DFT results

According to LAK with a full core hole on r2SCAN geometries, an O atom (neighbours Ga at 1.84 Å (which has 4 O), Ga at 1.84 Å (4 O), Zn at 2.03 Å (4 O); 3.77 Å from the defect) at an O vacancy (charge 0; the missing O was bonded to 1 In and 2 Ga; nearest metals Ga at 1.9 Å, In at 2.2 Å, Ga at 3.0 Å, In at 3.0 Å and Zn at 3.5 Å) in amorphous InGaZnO4 (remark: such values missed their lab check; a learned potential made the glass; includes a lasting rearrangement of the glass) has an oxygen K-edge absorption threshold shift ΔE relative to the same atom in the absence of the defect of -0.23 eV and a shift of the intensity-weighted mean energy of the O K-edge absorption vs. the same atom with the defect absent of -0.04 eV.